Within r2SCAN+U, under hydrostatic pressure, Y₇Cu₁₆TaO₃₂ (space group C2) is found to have a bulk modulus under hydrostatic pressure of 177 GPa.